Computed values

Within hybrid DFT (HSE06), Nb2Ti3Ir (R-3m, #166) is found to have an elastic modulus C33 of 346.1 GPa, an elastic modulus C44 of 100.4 GPa, an isotropic Poisson ratio (VRH) of 0.285, an aggregate compressional wave velocity V_P of 5.949 km s⁻¹, a transverse wave speed c_T in a polycrystalline solid of 3.261 km s⁻¹ and a Debye characteristic temperature from elastic data of 423.0 K.
Within hybrid DFT (HSE06), Zn2ZrO4 (Imma, #74) is found to have a volume of 11.9 Å^3/atom.
Within hybrid DFT (HSE06), HfPd2Ag (P4/mmm) is found to have a computed energy band gap of 0.00 eV.
Within hybrid DFT (HSE06), Pd4Cu2InSn (Cmmm) is found to have a computed energy band gap of 0.00 eV.
Within DFT (LDA), Pt2Mo-type VNi2 is found to have an electronic density of states near the Fermi level (within about 0.2 eV) of 0.858 states/eV per atom and a ⟨v_F⟩ of 3.494 10⁵ m/s.
Ti2VC2Si (P-6m2, #187) was studied in hybrid DFT (HSE06), where its volume equals 11.2 Å^3/atom.
Within SevenNet-l3i5 (machine-learned potential), Bi4S3O4 (Amm2, #38) is found to have a minimum optical phonon frequency ω_min at the Γ point (imaginary modes negative) of 32.99 cm-1.
Hg2Ga2S3Se (Cm) was studied in r²SCAN+rVV10 (remark: without LO-TO splitting), where its top zone-centre optical mode equals 349 cm-1.
Within DFT (r2SCAN), V2Mn3Al (Cmmm, #65) (-0.8% uniaxial strain along [100]) (remark: doubtful) is found to have a largest Mn–ligand distance in the first coordination shell of 3.043 Å and an average transverse strain of 0.114 %.
NbRu2Pt (P4/mmm, #123) was studied in LAK, where its formation energy equals -0.44 eV atom⁻¹.
MgGeO3 (R32) (on the lattice of MgSiO3) was studied in PET-OMat-S (machine-learned potential), where its minimum optical phonon frequency ω_min at the Γ point (imaginary modes negative) equals 241.8 cm-1.
B5N4As (I-4m2, #119) was studied in DFT (r2SCAN), where its volume equals 7.2 Å^3/atom.
Cu2Ag2In (Cm, #8) was studied in hybrid DFT (HSE06), where its electronic density of states near the Fermi level (within about 0.4 eV) equals 0.237 states/eV per atom and its highest Γ-point phonon frequency of the simulation cell equals 170.5 cm-1.
Cs3RbAg2P2 (Pm, #6) was studied in hybrid DFT (HSE06), where its bulk modulus B_0 equals 18 GPa.
CSi3 (P-4m2, #115) was studied in DFT-PBEsol, where its volume equals 14.5 Å^3/atom.
K2HSI (P21/m) was studied in DFT (LDA), where its direction-averaged hole mass m_h (harmonic mean) equals 0.999 m₀.
Within DFT (LDA), B3 AlP is found to have a one-third of the trace of the high-frequency dielectric tensor of 8.414, a mean long-wavelength refractive index of 2.901 and an extraordinary minus ordinary refractive index of 0.000. As measured, it has an electronic permittivity of 7.54 and a refractive index of 3.03 (near the band gap wavelength).
LiScTe2 (P3m1, #156) was studied in PET-OMat-S (machine-learned potential), where its elastic modulus C44 equals 1.70 GPa and its isotropic Poisson ratio (VRH) equals 0.379.
SnPbCd2SeTe3 (Pm) was studied in DFT-PBEsol, where its aggregate compressional wave velocity V_P equals 2.850 km s⁻¹, its transverse wave speed c_T in a polycrystalline solid equals 1.384 km s⁻¹ and its Debye characteristic temperature from elastic data equals 144.4 K.
Within hybrid DFT (HSE06), Ta5Pb (Cmmm, #65) is found to have a bulk modulus B_0 of 192 GPa.
Lu3FeSb (P4/mmm, #123) (on the lattice of La3FeSb) was studied in DFT (LDA), where its electronic density of states near the Fermi level (within about 0.2 eV) equals 1.059 states/eV per atom.
HgZn2SSe2 (P3m1, #156) was studied in RPA@r²SCAN, where its formation energy equals -0.69 eV atom⁻¹.
CrB-type ZrSi (+3% biaxial strain in the (010) plane, other dimensions held) was studied in WC, where its electronic density of states near the Fermi level (within about 0.2 eV) equals 0.336 states/eV per atom.
Within hybrid DFT (HSE06), TlInZnSiTe4 (I222, #23) (+1% uniaxial strain along [100]) is found to have a largest Zn–ligand distance in the first coordination shell of 2.700 Å and an average transverse strain of -0.249 %.
MgGeTeO6 (P312, #149) was studied in WC, where its computed energy band gap equals 2.77 eV.
H2As2ZrO6 (P-3m1) (on the lattice of H2P2ZrO6) was studied in HSE06+D3, where its mean nearest-neighbour (NN) spacing equals 1.631 Å and its average As-site bond length (4 nearest neighbors) equals 1.615 Å.
Within vdW-DF2, CsRbNa2S2 (P4mm) is found to have a formation energy of -1.31 eV atom⁻¹.
MgGaScSe2Te2 (C2, #5) was studied in DFT-PBEsol, where its formation energy equals -0.81 eV atom⁻¹.
CuHg2GaTeS3 (Cm, #8) was studied in PET-OMat-S (machine-learned potential), where its volume equals 25.0 Å^3/atom.
HfZr3In2 (P-3m1, #164) was studied in PET-OMat-S (machine-learned potential), where its volume equals 22.3 Å^3/atom.
HfSe2Br2 (C2/m, #12) was studied in rVV10, where its volume equals 27.6 Å^3/atom.
MgYAl (P63/mmc, #194) was studied in DFT (r2SCAN), where its computed energy band gap equals 0.00 eV.